Calculated properties

With DFT-r2SCAN, we obtain for orthorhombic Fe1 Sc1 W1 (space group Imma) (remark: doubtful: it includes the strain energy of another functional's geometry) a ΔE_f of 0.1 eV atom⁻¹.

Calculations on orthorhombic Au1 La1 O3 (space group Ama2) with optB88-vdW yield a ΔE_f of -2.1 eV atom⁻¹.

Calculations on rhombohedral Cd3 Se1 Sn2 Te4 (space group R3m) with DFT-PBEsol (remark: doubtful: it relaxed to a cell whose proportions differ from the given one's by over 8%) yield a ΔE_f of -0.3 eV atom⁻¹.

Calculations on cubic Ag3 F1 O4 S1 (space group P-43m) with DFT-r2SCAN yield a ΔE_f of -1.0 eV atom⁻¹.

With r2SCAN-L, we obtain for Mg3TaS4 (space group Cmmm) (remark: doubtful: it includes the strain energy of another functional's geometry) a ΔE_f of -1.2 eV atom⁻¹.

With vdW-DF2, we obtain for orthorhombic Al2 Co2 Cu1 Ir1 Mn2 (space group Fmm2) (remark: doubtful: it includes the strain energy of another functional's geometry) a ΔE_f of -0.3 eV atom⁻¹.

With DFT-PBEsol, we obtain for orthorhombic Hf1 Rh1 Sn1 (space group Pnma) a ΔE_f of -0.6 eV atom⁻¹.

With DFT-r2SCAN, we obtain for La2GaAl2Sn (space group Ama2) a ΔE_f of -0.7 eV atom⁻¹.

Calculations on KLaTi2O6 (space group Amm2) with DFT-PBEsol yield a ΔE_f of -3.2 eV atom⁻¹.

With DFT-r2SCAN, we obtain for tetragonal Co4 Fe3 Ga1 (space group P4/mmm) a ΔE_f of -0.2 eV atom⁻¹.

Calculations on ZrNbAl6 (space group Amm2) with DFT-HSE06 (remark: doubtful: it includes the strain energy of another functional's geometry) yield a ΔE_f of -0.4 eV atom⁻¹.

Calculations on triclinic C14H4Cl6N4 (space group P-1) with rVV10 yield a ΔE_f of -0.1 eV atom⁻¹.

With PET-OMat-S (machine-learned potential), we obtain for BeSnPAs (space group I212121) a ΔE_f of -0.2 eV atom⁻¹.

With DFT (LDA), we obtain for TaW2B4 (space group Immm) a ΔE_f of -0.6 eV atom⁻¹.

With DFT-r2SCAN, we obtain for tetragonal Fe1 Lu4 Zn3 (space group P4/mmm) a ΔE_f of -0.2 eV atom⁻¹.

Calculations on tetragonal As1 Ba2 Cs2 P1 (space group P4mm) with PBEsol+D3(BJ) yield a ΔE_f of -0.8 eV atom⁻¹.